{"formula": "In4GaP4As", "sg": "I-4m2", "xc": "LDA", "heat of formation [eV/atom]": -0.24}
{"formula": "hexagonal Cu3Au", "sg": "P6_3/mmc", "expt.": "Cu3Au (L12, Pm-3m): formation enthalpy -26.8 kJ/mol", "xc": "LDA", "heat of formation [eV/atom]": -0.04}
{"formula": "trigonal CdInCsBr6", "sg": "P312", "xc": "MACE-MPA-0 (machine-learned potential)", "heat of formation [eV/atom]": -1.26}
{"formula": "Mg3Rh2PdIn3", "sg": "P-62m", "xc": "PET-OMat-S (machine-learned potential)", "heat of formation [eV/atom]": -0.42}
{"formula": "triclinic GaKSiSeS3", "sg": "P1", "xc": "PBEsol", "heat of formation [eV/atom]": -0.82}
{"formula": "rhombohedral Ga5PAs2Sb2", "sg": "R3m", "xc": "HSE06", "remark": "doubtful: it includes the strain energy of another functional's geometry", "heat of formation [eV/atom]": -0.33}
{"formula": "LaAuN", "sg": "P4/nmm", "xc": "PET-MAD-S 1.6 (machine-learned potential)", "heat of formation [eV/atom]": -1.03}
{"formula": "orthorhombic PdPtMg2", "sg": "Cmmm", "xc": "PBEsol", "heat of formation [eV/atom]": -0.77}
{"formula": "monoclinic BaN3Cl", "sg": "P2_1/m", "xc": "PBEsol", "heat of formation [eV/atom]": -1.01}
{"formula": "K3VO4", "sg": "Imm2", "xc": "HSE06", "heat of formation [eV/atom]": -2.16}
{"formula": "Cd2NF", "sg": "I41/amd", "xc": "LDA", "heat of formation [eV/atom]": -0.63}
{"formula": "monoclinic ordered InAs0.2Sb0.8", "sg": "Cm", "xc": "PBEsol", "heat of formation [eV/atom]": -0.09}
{"formula": "tetragonal Al2CuZr2", "sg": "P4/mbm", "xc": "PBEsol", "heat of formation [eV/atom]": -0.37}
{"formula": "orthorhombic CuYSrSe3", "sg": "Cmcm", "xc": "LDA", "remark": "doubtful: it includes the strain energy of another functional's geometry", "heat of formation [eV/atom]": -1.58}
{"formula": "triclinic PtSe2Br6", "sg": "P-1", "xc": "PET-OMat-S+D3(BJ) (machine-learned potential)", "heat of formation [eV/atom]": -0.42}
{"formula": "monoclinic Ga2Lu2P2SbAs", "sg": "P2", "xc": "PBEsol", "heat of formation [eV/atom]": -0.47}
{"formula": "tetragonal Pt2LaAs2", "sg": "I4/mmm", "xc": "HSE06", "remark": "doubtful: it includes the strain energy of another functional's geometry", "heat of formation [eV/atom]": -1.04}
{"formula": "orthorhombic CuCr5", "sg": "Cmmm", "xc": "r²SCAN+rVV10", "remark": "doubtful: the reference from which the result counts may be unsound", "heat of formation [eV/atom]": 0.42}
{"formula": "trigonal Bi2CeLi3", "sg": "P-3m1", "xc": "r2SCAN", "heat of formation [eV/atom]": -0.85}
{"formula": "Pt2Cu3", "sg": "R-3m", "xc": "r²SCAN+D3(BJ)", "heat of formation [eV/atom]": -0.13}
{"formula": "tetragonal AlLa2SrC", "sg": "P4/mmm", "xc": "r2SCAN", "heat of formation [eV/atom]": -0.13}
{"formula": "NaTe", "sg": "P63/mmc", "expt.": "NaTe (phase not stated): formation enthalpy -41.4 kcal/mol (298 K)", "xc": "HSE06", "remark": "doubtful: it includes the strain energy of another functional's geometry", "heat of formation [eV/atom]": -0.78}
{"formula": "rhombohedral GaZn3ScSe6", "sg": "R3m", "xc": "LDA", "remark": "doubtful: it includes the strain energy of another functional's geometry", "heat of formation [eV/atom]": -0.82}
{"formula": "monoclinic ScY5N4", "sg": "C2/m", "xc": "r²SCAN+rVV10", "heat of formation [eV/atom]": -1.61}
{"formula": "hexagonal GaPtBa", "sg": "P-6m2", "xc": "PBEsol", "heat of formation [eV/atom]": -0.72}
{"formula": "tetragonal Ga2Au2La", "sg": "I4/mmm", "xc": "revTPSS", "remark": "doubtful: it includes the strain energy of another functional's geometry", "heat of formation [eV/atom]": -0.67}
{"formula": "tetragonal Zn2Ag2Sr", "sg": "I4/mmm", "xc": "PET-MAD-S 1.6 (machine-learned potential)", "heat of formation [eV/atom]": -0.23}
{"formula": "tetragonal ordered ZnSe0.25Te0.75", "sg": "I-42m", "xc": "PBEsol", "heat of formation [eV/atom]": -0.46}
{"formula": "1T-MnO2", "sg": "P-3m1", "expt.": "MnO2 (β, P42/mnm): formation enthalpy -520 kJ/mol, or -1.796 eV/atom (298.15 K)", "xc": "BEEF-vdW", "heat of formation [eV/atom]": -1.68}
{"formula": "rhombohedral SnMgGe2O6", "sg": "R3", "xc": "HSE06", "remark": "doubtful: it includes the strain energy of another functional's geometry", "heat of formation [eV/atom]": -1.75}
{"formula": "tetragonal Zr2N2O", "sg": "I4/mmm", "xc": "SevenNet-0+D3(BJ) (machine-learned potential)", "heat of formation [eV/atom]": -2.02}
{"formula": "rhombohedral AlGaIn6Sb8", "sg": "R3m", "xc": "PET-OMAD-S (machine-learned potential)", "heat of formation [eV/atom]": -0.07}